| Crystal | Space group | System | Theory | Remark | Result |
|---|---|---|---|---|---|
| AuCuNi3Sn2 | Cm | (010) surface, 5.9 Å film | GGA-PBEsol | - | density of electronic states g(E) within roughly 0.2 eV on either side of the Fermi level 0.735 states/eV per atom |
| tetragonal CuNiTe(001) surface | P4/nmm, no. 129 | t_film = 5.8 Å | SCAN+rVV10 | doubtful: the k-mesh, or the interpolation on it, may be too coarse | density of electronic states g(E) within roughly 0.2 eV on either side of the Fermi level 0.823 states/eV per atom |
| hexagonal SnIn2Ni6Sb(11-20) surface | P-6m2, no. 187 | t_film = 8.3 Å | MS1 | - | density of electronic states g(E) within roughly 0.2 eV on either side of the Fermi level 0.649 states/eV per atom |
| tetragonal RuCeSi3(100) surface | I4mm, no. 107 | t_film = 10.4 Å | r2SCAN+SOC | - | density of electronic states g(E) within roughly 0.2 eV on either side of the Fermi level 1.119 states/eV per atom |
| orthorhombic NiVGe(001) surface | Pnma, no. 62 | t_film = 7.0 Å | GGA-PBEsol | - | density of electronic states g(E) within roughly 0.2 eV on either side of the Fermi level 1.081 states/eV per atom |
| PtLa | - | (110)-cut slab, film thickness ~13 Å | vdW-DF3-opt2 | - | density of electronic states g(E) within roughly 0.2 eV on either side of the Fermi level 0.562 states/eV per atom |
| Sn2Mn3 | - | (10-11)-cut slab, about 9 Å thick, with silicon in place of the outermost tin | HSE | doubtful: the result may owe much to the strain of another method's geometry | density of electronic states g(E) within roughly 0.2 eV on either side of the Fermi level 0.401 states/eV per atom; spin polarization near the Fermi level -14.85 %; largest local magnetic moment (spin contribution) 3.889 μ_B |
| hexagonal BiSnAu2 | P-6m2, no. 187 | - | BLYP | - | density of electronic states g(E) within roughly 0.2 eV on either side of the Fermi level 0.457 states/eV per atom |
| tetragonal Pd3Se(100) surface | I-4, no. 82 | t_film = 12.6 Å | GGA-PBEsol | doubtful: the cells may differ in a second way, such as a distortion that only some of them made, so their differences needn't come from the stated change | density of electronic states g(E) within roughly 0.2 eV on either side of the Fermi level 0.727 states/eV per atom |
| cubic cobalt diselenide(001) surface | Fd-3m, no. 227 | t_film = 7.2 Å | DFT-LDA | - | density of electronic states g(E) within roughly 0.2 eV on either side of the Fermi level 0.924 states/eV per atom |
| tetragonal NbHf2CN2(110) surface | I4mm, no. 107 | t_film = 11.2 Å | optB86b-vdW | - | density of electronic states g(E) within roughly 0.2 eV on either side of the Fermi level 0.323 states/eV per atom |
| Ti2WO6 | - | (10-10)-cut slab, ~13 Å thick, indexed on the ordered crystal's axes, outermost Ti replaced by Nb | GGA-PBEsol | - | density of electronic states g(E) within roughly 0.2 eV on either side of the Fermi level 0.528 states/eV per atom |
| orthorhombic Mo2Ti2CN(010) surface | Imm2, no. 44 | t_film = 4.2 Å | r²SCAN | - | density of electronic states g(E) within roughly 0.2 eV on either side of the Fermi level 0.621 states/eV per atom |
| NbAu4 | I4/m | (101) surface, 10.5 Å film | GGA-PBEsol | - | density of electronic states g(E) within roughly 0.2 eV on either side of the Fermi level 0.663 states/eV per atom |
| Y5PtSe4 | I4/mmm | (100) surface, 6.0 Å film | r2SCAN+D3(BJ) | doubtful | density of electronic states g(E) within roughly 0.2 eV on either side of the Fermi level 0.648 states/eV per atom |
| trigonal ordered Ba0.5Sr0.5PdP | P-3m1, no. 164 | - | WC | - | density of electronic states g(E) within roughly 0.2 eV on either side of the Fermi level 0.672 states/eV per atom |